Calculated properties

| Formula | Space group | experiment | Method | Result |
|---|---|---|---|---|
| Ge1 O3 Pb1 | R3̄, rhombohedral | Ge1 O3 Pb1 (phase not stated): density 6.54 g/cm³ (single crystal) | PBE | volumetric mass density 6.05 g/cm3; energy above the convex hull of competing phases 20 meV per atom; cohesive energy of the solid 4.68 eV atom⁻¹ |
| Hg1 Rb1 Sb1 Se3 | P2₁/c, monoclinic | - | r2SCAN+rVV10 | volumetric mass density 5.79 g/cm3; energy above the convex hull of competing phases -1 meV per atom; cohesive energy of the solid 2.71 eV atom⁻¹ |
| LiAsSeS | Cc | - | r2SCAN+D4 | volumetric mass density 3.89 g/cm3; energy above the convex hull of competing phases -4 meV per atom |
| Al1 Li1 Ni1 | Fdd2, orthorhombic | - | r²SCAN | volumetric mass density 4.27 g/cm3; energy above the convex hull of competing phases 202 meV per atom; cohesive energy of the solid 3.52 eV atom⁻¹; DOS at the Fermi level 0.35 per eV per atom |
| Co1 O2 Sr1 | Pnma, orthorhombic | - | r2SCAN+U | volumetric mass density 5.40 g/cm3; energy above the convex hull of competing phases -19 meV per atom |
| MgCr2O4 | Fd-3m | density 4.43 g/cm³ | r2SCAN+U | volumetric mass density 4.39 g/cm3; energy above the convex hull of competing phases -54 meV per atom |
| Ba3 Be1 Si3 Zn2 | P6̄2m, hexagonal | - | r²SCAN | volumetric mass density 4.54 g/cm3; cohesive energy of the solid 3.38 eV atom⁻¹; DOS at the Fermi level 0.235 per eV per atom |
| Cs2 Ni2 O3 | I4/mmm, tetragonal | - | r²SCAN | volumetric mass density 3.57 g/cm3; energy above the convex hull of competing phases 224 meV per atom; cohesive energy of the solid 3.78 eV atom⁻¹ |
| As2 Co2 Mn1 Ta1 | P4̄m2, tetragonal | - | PBE | volumetric mass density 9.20 g/cm3; energy above the convex hull of competing phases 17 meV per atom; cohesive energy of the solid 4.98 eV atom⁻¹; DOS at the Fermi level 0.35 per eV per atom |
| Co4 K1 Se4 | Cmmm, orthorhombic | - | r²SCAN | volumetric mass density 4.76 g/cm3; energy above the convex hull of competing phases 28 meV per atom; cohesive energy of the solid 3.77 eV atom⁻¹; DOS at the Fermi level 0.40 per eV per atom |
| HfMoSi | P-62m | - | PBE | volumetric mass density 10.08 g/cm3; energy above the convex hull of competing phases 74 meV per atom; cohesive energy of the solid 6.38 eV atom⁻¹; DOS at the Fermi level 1.18 per eV per atom |
| Bi1 Ca2 | I4/mmm, tetragonal | - | r²SCAN | volumetric mass density 4.84 g/cm3; energy above the convex hull of competing phases -6 meV per atom; cohesive energy of the solid 3.08 eV atom⁻¹ |